First-principles data

compound	space group	system	theory	remark	result
Al	Fm-3m, #225	surface step with line direction [011] on the (100) plane, 1 ML high, unreconstructed	RPBE on rescaled PBEsol geometries	the same calculation in r2SCAN+rVV10 missed its lab check; not converged with the slab's thickness or the k-mesh	step formation energy per length (extrapolated to an isolated step from terraces 4.3 to 15.6 Å wide) 31.7 meV/Å
F on O's site in amorphous In-Ga-Zn oxide (In:Ga:Zn = 4:2:3)	-	at an O site originally bonded to In at 2.05 Å, In at 2.10 Å, In at 2.11 Å	HSE06	a learned potential made the glass; not checked against measurements; one site in one model	transition level below conduction band (+1/-1) -0.69 eV
reaction Si2* → 2 Si* on Al-terminated θ-CuAl2(001)	-	-	optB88-vdW//rev-vdW-DF2	the same calculation in rev-vdW-DF2 missed its lab check; an earlier saddle may be higher; no saddle was found on the path	energy of the proposed path's top above the adsorbed reactant 0.15 eV
bare W(110)	-	Mo(C6H6)2 adsorbed on a full inhibitor layer of aniline (bound by aniline → C6H6N* + ½ H2; 2.0 per nm²), 1.48 nm² cell	transition-state theory on optB88-vdW//r2SCAN+rVV10	not checked against measurements; a structure isn't fully relaxed; with estimated vibrations	Arrhenius activation energy of molecular desorption (250 °C) 0.86 eV; log10 of the rate constant of molecular desorption in s⁻¹ (150 °C) 6.1; log10 of the rate constant of molecular desorption in s⁻¹ (250 °C) 8.1; log10 of the rate constant of molecular desorption in s⁻¹ (350 °C) 9.4
intermetallic RhHg2	P4/mmm, #123	cell and coordinates from the r²SCAN meta-GGA	r2SCAN + spin-orbit coupling + Boltzmann transport with a constant mean free path	the same calculation in r2SCAN missed its lab check	apparent carrier density from the size of the mean Hall coefficient at 295 K 4.05 ×10²² cm⁻³; Hall mobility at 295 K per nm of mean free path 0.974 cm²/(V s)
Si(001) with an overlayer of Al2O3	-	Si atom (bonded to 3 Si at 2.38 to 2.43 Å; 0.0 Å from the defect's centre; 0.2 Å into the Si from the interface) at a Si dangling bond (backed by three Si) (charge -1; 0.2 Å into the Si from the interface) in a stack	r2SCAN ΔSCF on HSE06 geometries	atoms' shifts narrowly missed their lab check; one small model of the interface; the frozen core made Si's shifts 12% too large in test molecules	core-level Si 2p binding-energy shift (relative to the same atom without the defect) -1.41 eV
substitutional Cl impurity at a lattice site 4.6 Å beneath the (111) surface of Pt	-	-	rev-vdW-DF2	-	height of Cl above the clean surface's top atoms -4.30 Å; displacement of Cl from the lattice site 0.56 Å; distance from Cl to the nearest Pt 2.41 Å; Bader charge of Cl -0.19 e; largest displacement of a host atom 0.21 Å
4H-SiC	P63mc	O on C's site, 4H polytype, hexagonal (h) C site, charge +2, no free-carrier scattering, 1e20 defects/cm³	HSE06 (partly with r2SCAN force constants) + T-matrix and Boltzmann transport	the same calculation in r2SCAN missed its lab check on dopants that give free carriers; the defect's scattering is probably a little low	mean phonon-defect scattering rate from the force-constant change alone (2 THz) 0.15 ns⁻¹; mean phonon-defect scattering rate from the force-constant change alone (3 THz) 1.0 ns⁻¹; mean phonon-defect scattering rate from the force-constant change alone (4 THz) 5.2 ns⁻¹; mean phonon-defect scattering rate from the force-constant change alone (6 THz) 190 ns⁻¹; mean phonon-defect scattering rate from the force-constant change alone (8 THz) 65 ns⁻¹; mean phonon-defect scattering rate from the force-constant change alone (12 THz) 94 ns⁻¹
the reaction N2* → 2 N* on Si-terminated ZrSi2(021) (axes c < a < b)	-	-	harmonic transition-state theory on optB88-vdW//rev-vdW-DF2	the same calculation in rev-vdW-DF2 missed its lab check on barriers	log10 of the forward rate constant in s⁻¹ (200 °C) 2.3; log10 of the forward rate constant in s⁻¹ (300 °C) 3.9; log10 of the forward rate constant in s⁻¹ (400 °C) 5.0; log10 of the backward rate constant in s⁻¹ (300 °C, per site at unit coverages) -13.8; log10 of the reaction probability per collision from the gas (300 °C) -8.4
Cl adatom on a freestanding 1T-phase ZrS2 monolayer	-	-	r2SCAN+rVV10 + spin-orbit coupling	one charge is never the lowest in HSE06 (negative U); such values missed their lab check	transition level above valence band (+1/0) 0.90 eV; transition level below conduction band (+1/0) 0.60 eV; transition level relative to the vacuum level (+1/0) -5.86 eV; transition level above valence band (0/-1) 0.21 eV; transition level below conduction band (0/-1) 1.28 eV; transition level relative to the vacuum level (0/-1) -6.54 eV
FeB-type HfSi	Pnma, #62	-	RPBE//rev-vdW-DF2	-	harmonic enthalpy of formation at 298 K -0.782 eV/atom
amorphous Al2O3 with 7.2 OH per nm²	-	reaction Ru(cymene)(chd) → Ru(cymene)* + chd (Ru(cymene)(chd) = (1,3-cyclohexadiene)(p-cymene)ruthenium), 1.11 nm² cell, gas at 10 Pa	transition-state theory on optB88-vdW//r2SCAN+rVV10	r2SCAN+rVV10 missed its lab check on sticking probabilities; a lower path may exist; crowded by its periodic images; includes a surface proton's move; one patch of a glass that a learned potential made; other bonds change too; the adsorbed product is no minimum; the products lie above the transition state; the saddle may be that of another motion; the slab has a lower form; with estimated vibrations	log10 of the net rate per site in s⁻¹, ignoring competing reactions (150 °C) -28.3; log10 of the net rate per site in s⁻¹, ignoring competing reactions (250 °C) -21.4; log10 of the net rate per site in s⁻¹, ignoring competing reactions (350 °C) -17.9; log10 of the net rate per site in s⁻¹, ignoring competing reactions (450 °C) -15.5
amorphous SiO2 with 4.1 OH per nm²	-	reaction Ru(tmm)(CO)3 → Ru(tmm)(CO)2* + CO (Ru(tmm)(CO)3 = tricarbonyl(trimethylenemethane)ruthenium) at a full inhibitor layer of methanesulfonic acid (bound by MeSO3H + OH* → CH3SO3* + H2O; 3.4 per nm²), less one molecule per cell,, 1.45 nm² cell	rev-vdW-DF2//r2SCAN+rVV10	not checked against measurements; a product has no bond to the surface, and might desorb; one patch of a glass that a learned potential made; the slab has a lower form	reaction energy (from the separated reactants to the adsorbed products) 1.16 eV; reaction energy (from the separated reactants to the separated products) 1.40 eV
interstitial Al in amorphous SrTiO3	-	q = +3, average of the lowest-energy sites of the cells	r²SCAN	this method missed its lab check; a learned potential made the glass	distance from Al to its nearest atom 1.78 Å
the reaction AlH2I* → AlH2* + I* on Al-terminated Al3Ta(110)	-	-	harmonic transition-state theory on RPBE//rev-vdW-DF2	-	log10 of the forward rate constant in s⁻¹ (200 °C) 7.3; log10 of the forward rate constant in s⁻¹ (300 °C) 8.3; log10 of the forward rate constant in s⁻¹ (400 °C) 9.1; log10 of the backward rate constant in s⁻¹ (300 °C, per site at unit coverages) 11.1; log10 of the reaction probability per collision from the gas (300 °C) 0.0
gas-phase reaction [Be(NMe2)2]2 → 2 Be(NMe2)2	-	-	r2SCAN-D4//PBE0-D3(BJ)	not checked against measurements	dissociation enthalpy at 298 K 225.5 kJ/mol
CH3N(CH3)CH(O)CHN(CH3)CH3 on Co(0001)	-	-	rev-vdW-DF2	this method missed its lab check	formation energy (against CH4(g), NH3(g), H2O(g) and H2(g)) 5.32 eV
intermetallic Hf2In5	P4/mbm, #127	cell and coordinates from the r²SCAN meta-GGA	PBEsol	-	mean Fermi velocity 4.69 ×10⁵ m/s
Ru(0001) (clean)	-	band of the antisymmetric deformation of CH3 bonded to Ru and Si (the lower in wavenumber of 2 such; 2 modes per cell) at the reacting site before the step Cl* + SiMe3* → SiMe3Cl (earlier: SiMe3Cl dissociates at its bond to Cl), 1.0 nm² surface cell	PBEsol	not checked against measurements	infrared intensity (per cell, field normal to the surface) 1.0 km/mol
bond-breaking step that turns adsorbed Hf(NH3)Br4 into adsorbed Hf(NH3)Br3 plus bromine adatom on Hf/N-terminated HfN(100)	-	-	RPBE//rev-vdW-DF2	the program warned about an electronic state	activation barrier from the adsorbed reactant 0.73 eV
elementary step SiF3* + * → SiF2* + F* on Mo5Si3(110) with Si termination	-	-	harmonic transition-state theory on r2SCAN+rVV10//rev-vdW-DF2	the same calculation in rev-vdW-DF2 missed its lab check on barriers	log10 of the forward rate constant in s⁻¹ (200 °C) 6.0; log10 of the forward rate constant in s⁻¹ (300 °C) 7.2; log10 of the forward rate constant in s⁻¹ (400 °C) 8.0; log10 of the backward rate constant in s⁻¹ (300 °C, per site at unit coverages) 9.4
intermetallic SrPt3Al2	P6/mmm, #191	-	HSE06	not checked against measurements; the lattice has imaginary phonons at 295 K in one or more functionals	Fermi surface area summed over both spins 19.0 Å⁻²; mean Fermi velocity 11.7 ×10⁵ m/s; density of states at the Fermi level 0.209 states/(eV atom)
beta-Ga2O3	C2/m, #12	Pb replacing Ga, 4i Wyckoff site, 6 O neighbours, mean distance 2.00 Å	r²SCAN	-	unpaired electrons (charge +1) 0.0; unpaired electrons (charge 0) 1; unpaired electrons (charge -1) 0.0; local moment on the Pb atom (charge 0, in its PAW sphere) 0.26 μB
hydroxylated monoclinic ZrO2 (-111) surface with a bridging OH density of 4.5 nm⁻²	-	tricarbonyl(trimethylenemethane)ruthenium adsorbed on a full inhibitor layer of acetic acid (bound by AcOH + OH* → C2H3O2* + H2O; 4.5 per nm²), less one molecule per cell,, surface cell area 1.33 nm²	rev-vdW-DF2//r2SCAN+rVV10	not checked against measurements	molecular adsorption energy (negative if bound) -0.74 eV
the asymmetric 65° grain boundary (5 -2 11)/(-6 -1 9) in D022 Al3Ti	-	-	PBEsol	not checked against measurements	grain boundary energy 1.2 J/m²
polar orthorhombic ZrO2 (space group Pca2_1) with 3.12% of the cations replaced by Zn and 3.12% by Mo	-	0 GPa, Zr30ZnMoO64 quasirandom supercell, single configuration, single domain, 1-axis on the long axis, 3-axis on the polarization vector as defined from cubic fluorite	LDA	not checked against measurements	piezoelectric constant d33 -3.5 pm/V; piezoelectric constant d31 -2.3 pm/V; piezoelectric constant d32 -2.9 pm/V; piezoelectric constant d15 -2.5 pm/V; piezoelectric constant d24 9.4 pm/V; piezoelectric constant d33,f of a clamped film (along c) -5.20 pm/V
(10-10) surface of fluorinated wurtzite-type ZnO, 11.9 F atoms/nm²	-	reaction Zn(acac)* + F* + Sn(acac)2(g) → Zn(acac)2* + SnF(acac)(g) at a top Zn atom (originally bonded to 4 F and 1 O), 1.34 nm² supercell	RPBE//r2SCAN+rVV10	not checked against measurements; crowded by its periodic images; the surface is metastable, as it has a lower form	reaction energy of the ligand's uptake 0.63 eV
bond scission of adsorbed CCCHCHCHCHCHO that gives CCCHCHCHCHCO* and H* on copper (111)	-	-	r2SCAN+rVV10//rev-vdW-DF2	the same calculation in rev-vdW-DF2 missed its lab check	activation barrier from the adsorbed reactant 1.50 eV
Ta(110) with a terrace Br coverage of 3.3 nm⁻²	-	etch step *TaBr3 + *Br → TaBr4(g) (the Ta is an adatom, and takes Br from the terrace), 1.23 nm² supercell	r2SCAN+rVV10	not checked against measurements; a lower path may exist; a structure isn't fully relaxed; its electronic state is in doubt; the saddle may be that of another motion	activation barrier 0.74 eV; reverse barrier (from the adsorbed products) 0.19 eV
otherwise H-covered Si(110)	-	band of the bend of SiH bonded to two Cl and Si (the lower in wavenumber of 2 such; one mode per cell) at the reacting site after the step SiH2Cl2(g) → SiHCl2* + H* (at two bonded surface atoms (bare Si and bare Si)), 1.3 nm² cell	r2SCAN+rVV10	the product may have lower forms	harmonic wavenumber 755 cm-1; harmonic wavenumber with D in place of H 573 cm-1
O_i at the tetragonal WSi2(110)/Ta-terminated WC-type TaN(0001) coincidence-lattice interface	-	A = 0.71 nm² per solute, coincidence lattice of 4:9 surface meshes, azimuthal rotation 0.2°, TaN strained by 3.1% and 2.3%	r²SCAN	not checked against measurements; an idealized interface, with no sites tried inside the TaN	segregation energy from an interstitial site in bulk WSi2 (negative if bound) (most stable site) -4.51 eV
substitutional chlorine impurity (Cl_O) in amorphous In-Ga-Zn-O of composition In:Ga:Zn = 1:2:1	-	at an O site originally bonded to Ga at 1.84 Å, Zn at 1.88 Å, Ga at 1.88 Å, Fermi level at the conduction band minimum, against ½Cl2 and ½O2	HSE06 (relaxed in HSE06)	a learned potential made the glass; not checked against measurements; one site in one model; may include the glass's own relaxation; the ion has left its site, so it's more like an interstitial near a neutral vacancy; includes a lasting rearrangement of the glass	formation energy (charge -1) 3.95 eV